DFT results

| Compound | System | Method | Remark | pre-modification mean Bader charge of surface Ga that becomes bonded to 1 added Cl [e] | Mean Bader charge of surface Ga bonded to 1 added Cl, after modification [e] | d_bb(Ga–O), mean over intact back bonds, before modification, surface Ga bonded to 1 added Cl [Å] | Mean bond distance from surface Ga carrying 1 added Cl to its back-bonded O neighbours, intact bonds, after modification [Å] |
|---|---|---|---|---|---|---|---|
| otherwise bare amorphous InGaZnO4 slab carrying 12.0 adsorbed HCl per nm² | surface area of 1.16 nm² per cell | r²SCAN+rVV10 | a rebuilt layer, which a real surface needn't reach; one patch of a glass that a learned potential made | 1.96 | 1.95 | 1.849 | 1.988 |